Computed values

We ran PET-OMAD-S (machine-learned potential) on ZrTiSi2 [Pmn21] and found that its softest optical mode frequency at q = 0 (negative if unstable) is 154.3 cm-1.